At the r2SCAN, against HSE06's band edges level, interstitial H in Tl2Re3Se6 in C2/c shows a formation energy of interstitial H⁺ at the valence-band top, from H2 gas of 0.91 eV.